scalar-relativistic r²SCAN predicts that the scandium–rhodium neutral-atom pair in isolation (lowest state found, classical two-body scattering using the repulsive portion of V(R), COM collision energy) (remark: not checked against measurements) has a transport cross section at 100 eV of 3.65 Å², a transport cross section at 300 eV of 2.37 Å², a transport cross section at 1000 eV of 1.34 Å² and a transport cross section at 3000 eV of 0.679 Å².